crystal & case & functional & remark & result \\
\hline
clean copper (111) surface & ordered monolayer of the carboxylic acid C7H5F9O2 (R-COOH → RCOO* + ½ H2, R = 1H,1H,2H,2H-perfluorohexyl), 3.64 molecules per nm², 2 per cell & rev-vdW-DF2 & this kind of calculation missed its lab check; such changes were mostly too negative & change in work function on coating 1.06 eV \\
bare α-Al2O3(0001) & ordered monolayer of the sulfonic acid C4H10O3S (R-SO3H → RSO3* + H*, R = butyl, H* on a surface anion), 3.41 molecules per nm², 2 per cell & BEEF-vdW on rev-vdW-DF2 geometries & this kind of calculation missed its lab check; such changes were mostly too negative & change in work function on coating (the step in the vacuum level, with no band bending) 0.04 eV \\
clean molybdenum (110) surface & ordered monolayer of the thiol C2H6S (R-SH → RS* + ½ H2, R = ethyl), 4.77 molecules per nm², 1 per cell & r²SCAN+rVV10 on rev-vdW-DF2 geometries & this kind of calculation missed its lab check; such changes were mostly too negative & change in work function on coating -2.18 eV \\
clean tungsten (110) surface & ordered monolayer of the phosphonic acid C8H19O3P (R-PO(OH)2 → RPO3H* + ½ H2, R = octyl), 4.04 molecules per nm², 2 per cell & optB88-vdW on rev-vdW-DF2 geometries & this kind of calculation missed its lab check; such changes were mostly too negative; noisy by about 0.05 eV & change in work function on coating -2.88 eV \\
bare monoclinic HfO2(001) & ordered monolayer of the carboxylic acid C19H38O2 (R-COOH → RCOO* + H*, R = octadecyl, H* on a surface anion), 2.53 molecules per nm², 2 per cell & r²SCAN+rVV10 on rev-vdW-DF2 geometries & this kind of calculation missed its lab check; such changes were mostly too negative; includes a rearrangement of the surface & change in work function on coating (the step in the vacuum level, with no band bending) -1.58 eV \\
bare rutile TiO2(110) & ordered monolayer of the thiol C8H18S (R-SH → RS* + H*, R = octyl, H* on a surface anion), 2.61 molecules per nm², 1 per cell & r²SCAN+rVV10 on rev-vdW-DF2 geometries & this kind of calculation missed its lab check; sensitive to the slab's thickness; such changes were mostly too negative & change in work function on coating (the step in the vacuum level, with no band bending) -0.69 eV \\